First-principles data

## 1T-SnSSe, two-dimensional (2D) nanosheet, thickness of 4 layers
LDA results
remark: doubtful
EA: 5.40 eV

## NiBe4Si (F-43m, cubic), neutral nickel antisite on the beryllium site, 24-atom cell, chemical potentials of the pure elements
PBEsol results
formation energy E_f: -1.65 eV

## RhCo (Amm2)
PBEsol results
total magnetic moment per atom: 0.97 μB/atom

## chalcopyrite InAgSe2(110) surface, 8.6 Å slab
PET-OMat-S (machine-learned potential) results
surface energy: 0.26 J m⁻²

## stishovite (SiO2), (100) facet, 6.3 Å slab
r2SCAN results
mean NN distance: 1.721 Å
slab thickness d between the centres of the outermost atoms: 5.953 Å
minimum distance between any two atoms: 1.683 Å

## In3PAs2 (P3m1, trigonal)
r2SCAN results
theoretical ε(lowest unoccupied) − ε(highest occupied): 0.116 eV

## AlCsO2 (Fd-3m, cubic)
MACE-MPA-0 (machine-learned potential) results
formation energy per atom: -2.65 eV/atom

## AlB2-type TaB2 (P6/mmm, hexagonal), phosphorus at the boron position, biaxial ε∥ = +0.75% on (0001), 25% P
TPSS results
average DOS within approximately ±0.4 eV of the Fermi level: 0.328 states/eV per atom

## ordered Mg0.5Zn0.5O(11-20) surface (R3m, rhombohedral), 8.1 Å slab
PBE0@PBE results
EA: 2.96 eV

## AlGaNP(11-20) surface (P3m1, trigonal), 7.0 Å slab
PBEsol results
EA: 4.28 eV

## ZrSiO4(110) surface (I4_1/amd, tetragonal), 7.0 Å slab
PBEsol results
VBM depth below vacuum: 7.81 eV

## BaB2S4 (Cc, monoclinic), neutral interstitial boron, supercell size: 28 atoms
PBEsol results
maximum host-atom displacement Δr_max: 0.658 Å

## Se (Pbam, orthorhombic), substitutional sulfur, 1 in every 32 substituted
RPBE results
remark: doubtful
average DOS within approximately ±0.4 eV of the Fermi level: 0.433 states/eV per atom

## ordered Ge0.5Si0.5O2 (I4_1md, tetragonal)
MACE-MPA-0+D3(BJ) (machine-learned potential) results
formation energy per atom: -2.38 eV/atom

## Ti3C2Ge MAX phase
r2SCAN results
cell length a: 3.090 Å
c lattice constant: 17.80 Å
experimental value: a = 3.07, c = 17.76 Å

## FePtSi2 (P21), (001) surface, 4.7 Å film
SCAN results
remark: doubtful
EA: 5.12 eV

## TiHfMgSrO6 (Pmmm, orthorhombic)
LAK results
remark: doubtful: it includes the strain energy of another functional's geometry
formation energy per atom: -3.21 eV/atom

## Rh2Ir (P-3m1, trigonal), -1.6% biaxial epitaxial strain on (0001), i.e. {111} referred to the cubic parent cell
rSCAN results
average DOS within approximately ±0.4 eV of the Fermi level: 1.177 states/eV per atom

## Mo2Fe(11-20) surface (P-3m1, trigonal), 4.3 Å slab
EAM (force field) results
surface energy: 1.98 J m⁻²

## ordered W0.5Mo0.5Te2 (Cm, monoclinic), two-dimensional (2D) nanosheet, layer count 1
rev-vdW-DF2 results
theoretical Eg: 1.11 eV

## SnPb3Ca2Sb2 (P-4m2, tetragonal)
PBE results
volume per atom: 29.2 Å³ per atom

## RuAlBi2O6 (R-3, rhombohedral)
PBE results
remark: doubtful: it includes the strain energy of another functional's geometry
formation energy per atom: -1.44 eV/atom

## NbZr(001) surface (P2_1/m, monoclinic), 11.3 Å slab
PBEsol results
average DOS within approximately ±0.2 eV of the Fermi level: 1.354 states/eV per atom

## rock-salt ZrN
r2SCAN results
average DOS within approximately ±0.4 eV of the Fermi level: 0.324 states/eV per atom